- reaction AlH(N(CH3)2)* → Al(N(CH3)2)* + H* on Al-terminated D023-ZrAl3(110): RPBE//rev-vdW-DF2 ETS − EIS, with the adsorbed reactant as initial state 0.68 eV
- bare Ru(0001) surface, band of the antisymmetric C-H stretch of CH3 bonded to N (the lower in wavenumber of 2 such; 4 modes per cell) at the reacting site after the step Hf(NMe2)4 → Hf(NMe2)3* + NMe2*, 1.0 nm² cell: r2SCAN+rVV10 (remark: not checked against measurements; the product may have lower forms) IIR per cell (E ⊥ surface) 29 km/mol
- 4H-SiC [P63mc], Y on Si's site, on the quasi-cubic site of Si, net spin 1 μB at charge 0 and 0 μB at charge -1: DFT-r2SCAN (remark: from an extrapolated curve; such barriers missed their lab check, and real ones can be far lower) classical hole-capture energy barrier from the crossing of the configuration-coordinate curves, initial charge -1 0.12 eV
- non-crystalline In2O3, In atom (bonded to 5 O; 3.94 Å from the defect) at interstitial H (charge +1; as a hydroxyl; nearest metals In at 2.6 Å, In at 2.7 Å, In at 2.8 Å, In at 2.9 Å and In at 2.9 Å): DFT-r2SCAN (remark: not checked against measurements; a learned potential made the glass; without the cell's charged background, about 0.2 eV higher per unit of positive charge; with the core hole its sign may differ) In 1s binding energy shift without final-state effects, relative to the In average in the defect-free film 0.27 eV, initial-state In 1s core-level binding energy shift relative to the same atom in the defect-free structure 0.14 eV
- cubic cerium dioxide, manganese-on-cerium substitution: DFT-r2SCAN Q_Bader(Mn), q = +3 2.15 e, Q_Bader(Mn), q = +2 2.09 e, Q_Bader(Mn), q = +1 2.04 e, Q_Bader(Mn), q = -1 1.75 e
- 2H-aluminum nitride, Ti replacing Al (Ti_Al), net spin 0 μB at charge +1 and 1 μB at charge 0: DD-r2SCAN + one-dimensional multiphonon theory with HSE06 coupling (remark: from an extrapolated curve; other routes probably dominate; such values missed their lab check badly, and real capture can be far faster) direct multiphonon electron capture cross-section at 300 K, charge state +1 8.7e-22 cm²
- MgZn7Se8 [F-43m], La replacing Zn (La_Zn), an ordered alloy, on the 4b site with 4 Se neighbours at a mean 2.47 Å: r2SCAN with HSE06 band edges (remark: this method missed its lab check) most positive thermodynamically stable charge state 1 e, lowest value of q among the stable charge states 0.00 e
- amorphous In-Ga-Zn oxide (In:Ga:Zn = 2:1:1), Ga atom (bonded to 4 O; to 5 O without the defect; 2.50 Å from the defect) at an O vacancy (charge +2; the missing O was bonded to 2 In and 1 Ga; nearest metals In at 2.0 Å, In at 2.3 Å, Ga at 2.5 Å, In at 3.1 Å and In at 3.4 Å): DFT-r2SCAN (remark: such values missed their lab check; a learned potential made the glass; includes a lasting rearrangement of the glass) quadrupole interaction constant C_Q of the ⁷¹Ga nucleus -16.0 MHz, electric field gradient asymmetry parameter 0.81
- P replacing In near the interface between pseudomorphic In0.5Ga0.5As and the InP(001) substrate, 6.8 Å into the InP from interface 1, at a site bonded to 4 P: DFT-HSE06 (remark: one site in one model) net spin magnetic moment in charge state +1 1 μ_B, d(P–P), shortest bond of the P atom, q = +1 2.270 angstrom, Q(P) from IAO analysis, charge state +1 0.29 e, highest Hirshfeld atomic spin density, on P, q = +1 0.32 μ_B
- the reactant complex of the gas-phase protolysis Sc(Me-amd)Cp2 + CH3OH → Sc(CH3O)Cp2 + HMe-amd, singlet; HMe-amd: N,N'-dimethylacetamidine, Me-amd: N,N'-dimethylacetamidinate: ωB97X-D3(BJ) S − ΣS(free reactants) at 298 K, 1 bar -167.8 J/(mol K), Hirshfeld fragment charge (first reactant) 0.04 e
- hydroxylated MgO(111), with 13.1 bridging OH per nm², after replacing 13.1 OH per nm² by F, reaction OH(surface) + 1/2 F2(g) → F(surface) + 1/2 O2(g) + 1/2 H2(g), 0.92 nm² cell: RPBE//r2SCAN+rVV10 (remark: not checked against measurements) mean energy of reaction for building up this coverage from zero -1.11 eV
- Al(CH3)3* → Al(CH3)2* + CH3* over IrAl(110) terminated by Al and Ir, Cl precoverage 7.8 nm⁻², 1.02 nm² cell: harmonic transition-state theory on RPBE//rev-vdW-DF2 (remark: the layer rearranges into a higher form than its reference, and a lower one may exist; it may split as it lands; only an estimate, as no saddle converged; the reactant is unbound in this method, so this means little) log10(k1/s⁻¹), forward step, T = 200 °C 10.4, log10(k1/s⁻¹), forward step, T = 300 °C 10.9, log10(k1/s⁻¹), forward step, T = 400 °C 11.2
- supported Zn_2 cluster on bare GaN(10-10), lowest heaped or upright form: r2SCAN+rVV10 r_min(Zn-Zn) within the cluster 2.52 angstrom, nearest-neighbour distance to surface N 2.02 angstrom, Σq_Bader over the cluster atoms 0.41 e, net spin magnetization of the cluster by Hirshfeld partitioning 0.0 μ_B, cluster/support interaction energy with the isolated cluster kept at its adsorbed geometry (positive for attraction) 1.78 eV
- aqueous HF cleaving the Si-Si bond of SiH2(NH2)-SiH3 (silicon-rich nitride, cluster model), 3 further explicit waters, etchant at 1 mol/L, associative path: ωB97M-V/C-PCM//B3LYP-D4 (remark: this method missed its lab check; the change with temperature is unreliable; probably overstates the barrier, as another protonated group would leave first) base-10 logarithm of the per-bond Eyring rate in s⁻¹ at 80 °C and an etchant concentration of 1 mol L⁻¹ -0.3
- bare Al(111), ordered monolayer of the alkyne C10H18 (R-C≡CH → RCC* + ½ H2, R = octyl), 3.63 molecules per nm², 1 per cell: optB88-vdW on rev-vdW-DF2 geometries (remark: not checked against measurements; a thicker slab binds a little more weakly) monolayer formation energy per molecule from the uncoated substrate and the vapor (negative values favorable) -1.42 eV
- β-Si3N4(0001) with 6.0 NH2 and 6.0 NH per nm², band of the Si-N stretch of NH2 bonded to Si (3 modes per cell) at the reacting site before the step N-H* + Mo(NtBu)2(NMe2)2 → N-Mo(NtBu)2(NMe2)* + HNMe2, 1.5 nm² cell: rev-vdW-DF2 (remark: such values missed their lab check in r2SCAN+rVV10) mean harmonic wavenumber weighted by IR intensity 810 cm-1
- Cl-terminated Ge(100)-(2×1), one Cl per dimer atom, after substituting F for 0.8 Cl per nm², 1.28 nm² cell: r2SCAN+rVV10 q_Ge from Bader analysis before modification, averaged over surface Ge that will bond to 1 added F 0.52 e, mean QTAIM (Bader) atomic charge of surface Ge in the modified surface, 1 added F attached 0.72 e, mean d(Ge–Ge) of intact back bonds, pre-modification, surface Ge receiving 1 added F 2.473 angstrom, average backbond length to Ge after the modification for surface Ge bound to 1 of the added F (intact backbonds only) 2.472 angstrom
- MoO2Cl2* → MoO2Cl* + Cl* on Mo(110) precovered with 3.6 C2H5/nm², 1.12 nm² cell: rev-vdW-DF2 (remark: this method missed its lab check on clean surfaces' barriers; the layer rearranges into a higher form than its reference, and a lower one may exist; it may split as it lands; no saddle, and the path may rise further) E_max(proposed path) − E(adsorbed reactant) 0.28 eV
- amorphous In-Ga oxide (In:Ga = 1:1), H atom (neighbours In at 1.81 Å (which has 5 O); nearest O at 2.48 and 2.50 Å) at an O vacancy holding one H (charge -1; as H on metal; the missing O was bonded to 2 In and 1 Ga; nearest metals Ga at 1.5 Å, In at 1.8 Å, In at 2.3 Å, Ga at 3.0 Å and Ga at 3.3 Å): HSE06 on r2SCAN geometries (remark: such values missed their lab check, which had only other elements; a learned potential made the glass; it may ionize in a larger cell; metals trap two of the electrons, and in HSE06 such forms are almost never as stable as charge +1) C_Q(²H) 0.044 MHz, electric field gradient asymmetry parameter 0.34
- reaction Rh(cod)(Cp)* + O* → Rh(cod)* + cyclo[CH(O)CHCHCHCH]* on Rh(211) precovered with 7.9 O per nm², 1.78 nm² cell, cod: 1,5-cyclooctadiene: RPBE//rev-vdW-DF2 (remark: the surface itself rearranges; the layer rearranges into a higher form than its reference, and a lower one may exist; an adsorbate's ring lies on the surface, and has nearly left its metal; the barrier may be too high, as the path starts above the reactants' lowest state; the barrier may be too low, as DFT didn't follow the whole path; DFT didn't follow the whole path) barrier height from the separately adsorbed reactants 0.99 eV
- low quartz (silica), P–O complex (P_Si–O_i), net spin 1 μB at charge 0 and 0 μB at charge -1, in a metastable form at charge -1: DFT-r2SCAN (remark: such values missed their lab check) Franck–Condon shift dFC in charge state 0, from the geometry of charge state -1 1.47 eV, S (q = 0, from the q = -1 geometry) 38, effective vibrational energy ħΩ of the charge 0 state along the 0/-1 configuration coordinate 32 meV, Franck–Condon shift dFC in charge state -1, from the geometry of charge state 0 1.63 eV, S (q = -1, from the q = 0 geometry) 40, effective vibrational energy ħΩ of the charge -1 state along the 0/-1 configuration coordinate 34 meV
- ligand redistribution NbBr5(g) + SiH2Cl2(g) → NbHBr4(g) + SiHBrCl2(g): r2SCAN-D4//ωB97X-D3(BJ) (remark: not checked against measurements) ΔH_rxn at 298 K 16.5 kJ mol⁻¹
- amorphous ternary oxide containing gallium and zinc in a mole ratio of 5 to 1, O atom (neighbours Ga at 1.89 Å (which has 4 O), Ga at 1.90 Å (4 O), Ga at 2.02 Å (5 O), Ga at 2.05 Å (5 O); 3.69 Å from the defect) at an O vacancy (charge +2; the missing O was bonded to 3 Ga; nearest metals Ga at 1.8 Å, Ga at 1.9 Å, Ga at 2.6 Å, Ga at 3.2 Å and Ga at 3.3 Å), 1 eV broadening, energy scale calibrated to ZnO's measured peak: LAK with a full core hole on r2SCAN geometries (remark: not checked against measurements; a learned potential made the glass; includes a lasting rearrangement of the glass) O K-edge XANES peak height (absolute cross section, peak 1 of 3) 1.39 Mb, cross section at the 2nd of 3 maxima in the O K-edge NEXAFS 0.93 Mb, maximum cross-section of the 3rd of 3 peaks in the O K-edge absorption spectrum 0.60 Mb
- reaction SiH3CH3* → CH3* + SiH3* on Ru/Si-terminated CsCl-type RuSi(110) precovered with 8.2 CH3 per nm², 0.97 nm² cell: optB88-vdW//rev-vdW-DF2 (remark: the same calculation in rev-vdW-DF2 missed its lab check on clean surfaces' barriers; the saddle has no imaginary mode on a rigid slab; the surface itself rearranges; the layer rearranges into a higher form than its reference, and a lower one may exist; the saddle is mainly another motion than the bond's breaking) transition-state energy referenced to the vapour-phase reactant 1.91 eV, ETS(covered) − ETS(clean), both relative to the gas phase 2.02 eV